DFT results

Q: What does BLYP give for a neutral fluorine vacancy in cubic aluminum fluoride (F-rich limit, 32-atom supercell) (remark: doubtful: it includes the strain energy of another functional's geometry)?
A: The defect formation energy is 6.8 eV.

Q: What does PET-OMat-S (machine-learned potential) give for a (11-20)-oriented surface of B2NP [R3m] (4.3 Å slab)?
A: The surface energy is 0.9 J/m2.

Q: What does DFT-PBEsol give for a (010)-oriented surface of Sr3As4 [Fdd2] (13.3 Å slab)?
A: The surface energy is 0.6 J/m2.

Task: estimate the HSE03 result for a neutral P vacancy in a sheet of MnPS3 (30-atom cell) (remark: not the ground state; doubtful: the step to a band edge, which was taken from another method's bands, may not hold here).
Answer: electron affinity 5.5 eV